formula; space group; case; method; result
tetragonal CaPb2S3; I4/mmm; -; r2SCAN; calculated bandgap energy 1.3 eV
tetragonal AuInS2; P4_2/m; -; r2SCAN; "modulus of rigidity (Hill average) 5.88 GPa; polycrystalline Young's modulus (Hill) 14.82 GPa; second-order elastic constant C11 12.27 GPa; second-order elastic constant C12 3.23 GPa; second-order elastic constant C13 5.85 GPa"
Nb3Mo13; Amm2; -1.6% biaxial strain in the (001) plane; r2SCAN; V/N 16 Å³/atom
monoclinic ZrSn2S4Se2; C2/m; +3% equibiaxial strain in (001); HSE06+D3; calculated bandgap energy 1.0 eV